According to GGA-PBEsol, Mn diffusing interstitially in ferroelectric orthorhombic HfO2 (path: the lowest for long-range travel along one line, charge 0) (remark: a change of spin could lower the barrier; a rival form or path lies close; not checked against measurements) has a migration volume (positive if pressure raises the barrier) of 4.3 Å³. According to r²SCAN+rVV10, initially bare Si(100), with buckled dimers (p(2×2)), after adsorbing 5.1 HCl per nm² (1.18 nm² cell) (remark: a rebuilt layer, which a real surface needn't reach) has a mean net atomic charge (Bader) of added Cl with 1 Si neighbours of -0.76 e and an average Cl–Si bond length of added Cl bonded to 1 Si of 2.064 angstrom. According to HSE06 hybrid DFT, a Si dangling bond (backed by three Si, a model of the Pb1 centre) with N in place of the Si near the interface of Si4O5N2 layer on Si(001) (located in Si, interface 2 at a distance of 1.1 Å) (remark: one site in one model) has a net spin magnetic moment in charge state 0 of 0.00 μ_B, a distance from the N atom to its nearest bonded neighbor, Si, in the 0 charge state of 1.761 angstrom and an IAO charge on the nitrogen atom (q = 0) of -1.01 e. According to PBEsol + Boltzmann transport with a constant mean free path, hexagonal intermetallic BaCu in P63/mmc (r2SCAN-relaxed structure) (remark: the same calculation in r2SCAN missed its lab check; without dispersion, so weakly bound layers or chains may lie too far apart) has an apparent carrier concentration from the magnitude of the mean Hall coefficient at 295 K of 0.769 ×10²² cm⁻³ and a μH(295 K) per nm of mean free path of 2.50 cm²/Vs. According to GGA-PBEsol, Zn_Au in fcc Au (remark: this method missed its lab check) has a ΔEf at a hydrostatic volume change ΔV/V0 = -1.5% of -48 meV, a ΔEf at a hydrostatic volume change ΔV/V0 = +1.5% of 43 meV, a ΔEf at -2% biaxial strain in the (111) plane of -67 meV, a ΔEf at +2% biaxial strain in the (111) plane of 8 meV, a formation energy change ΔE_form (uniaxial stress ∥ [100], -1% strain) of -6 meV and a formation energy change ΔE_form (uniaxial stress ∥ [100], +1% strain) of 0 meV. At the ωB97M-V without VV10//ωB97X-D3(BJ) level, gaseous ZrOF (name: fluorooxozirconium) (remark: not checked against measurements) shows an electronic contribution to the mean static polarizability of 14.0 Å³. At the r2SCAN meta-GGA level, an In atom (neighbours O at 2.04 and 2.05 Å; nearest metal Zn at 3.19 Å; 2.96 Å from the defect) with the most spin in its sphere at an O vacancy holding one H (charge 0; as H on metal; the missing O was bonded to 2 In and 1 Ga; nearest metals Ga at 1.8 Å, In at 2.0 Å, In at 3.0 Å, Zn at 3.1 Å and In at 3.8 Å) in InGaZnO4 in a low-density amorphous state at 4.75 g/cm³ (remark: a learned potential made the glass; this form is never the stable one in HSE06) shows a Ns↑ − Ns↓ in the atom's PAW sphere of 0.204 electrons, a p contribution to the atom's net spin in its projector augmented-wave (PAW) sphere of 0.111 electrons and a d contribution to the atomic spin moment inside the PAW sphere of -0.001 electrons. At the PBEsol on rescaled r²SCAN geometries level, a free-standing (100) slab, 1.07 nm thick, of cubic Cu in Fm-3m (6 atomic layers thick, top surface covered by an ordered oxygen overlayer at 7.8 atoms nm⁻²) shows a density of states at the Fermi energy per conductor atom of 0.318 states/(eV atom). According to optB88-vdW//r²SCAN+rVV10, the reaction [C4H7O]* + MoF6 → F* + [C4H7O]MoF5* at a full inhibitor layer of butanal (bound by butanal → C4H7O* + ½ H2; 5.6 per nm²) on TiN(100) (clean surface) (1.78 nm² periodic slab model) (remark: not checked against measurements; its electronic state is in doubt; other bonds change too) has a reaction energy with the products still adsorbed, referenced to the separated reactants of -2.27 eV. According to r²SCAN+rVV10, Al+Nb co-substituted HfO2 with the tetragonal P42/nmc structure (cation-site fractions: 6.25% Al, 6.25% Nb) (εxx = εyy = 0% referred to the polar phase's (001) plane, this phase's own lowest-energy orientation, one SQS realization, Hf28Al2Nb2O64) (remark: not checked against measurements; the tetragonal cell is distorted, and is tetragonal only on average) has a shortest pseudocubic lattice parameter of 4.979 angstrom, a second-longest pseudocubic lattice parameter of 5.070 angstrom and a pseudocubic long-axis length of 5.235 angstrom. At the ωB97M(2)//PBE0-D3(BJ) level, the gas-phase reaction SbH2Ph → SbH + C6H6 (remark: not checked against measurements; the products need a change of spin) shows a ΔH^‡(298 K), single step of 151.0 kJ/mol. According to DD-PBE0 on HSE06 geometries, the V_B–H_i center in h-BN in P63/mmc (experimental lattice parameters, charge state -1, S = 1/2, approximately C_2v symmetry) has a net unpaired spin on all boron atoms combined of 0.02 electrons, a net unpaired spin on all hydrogen atoms combined of 0.02 electrons and a net unpaired spin on all nitrogen atoms combined of 0.96 electrons. At the ωB97X-D3(BJ) level, gaseous HfClBr2⁻ (singlet, anion of: dibromochlorohafnium) shows a zero-point vibrational energy of 0.056 eV. According to optB88-vdW//rev-vdW-DF2, the reaction cyclo[C(CH3)(SiH)CHCHCHCH]* → (MeCp)* + SiH* on Si-terminated PtSi(011) (axes b < a < c) (remark: the same calculation in rev-vdW-DF2 missed its lab check) has an activation energy from the adsorbed reactant of 0.58 eV. At the PBE0-D3(BJ) level, the gas-phase reaction CuCl(N2) → CuCl + N2 shows a Cu-N bond length to the leaving ligand in the reactant of 1.804 angstrom, a total Wiberg-Mayer bond order to the leaving ligand of 0.41, an inverse compliance constant of the breaking bond of 196 N/m, an atoms-in-molecules (AIM) charge on the leaving ligand in the reactant of -0.05 e and a De (frozen fragment geometries) of 113 kJ/mol. According to PBEsol ΔSCF on r²SCAN geometries, an O atom (bonded to 3 Hf at 2.04 to 2.16 Å; 4.8 Å into the amorphous HfO2 from the electrode's outer plane) in a stack of amorphous HfO2 sandwiched between two Pt(111) electrodes (remark: atoms' shifts narrowly missed their lab check; one small model of the interface; the stack has a lower, rebuilt form; the shift's zero is unsure by a few tenths of an eV) has an O 1s core-level shift with respect to the mean binding energy in a-HfO2 3–5.5 Å from the metal of 0.24 eV, an initial-state O 1s binding-energy shift, referenced to the average in the a-HfO2 at 3–5.5 Å from the metal of 0.22 eV and a final-state screening component of the O 1s XPS shift relative to the mean line 3–5.5 Å into the amorphous HfO2 from the metal of 0.02 eV.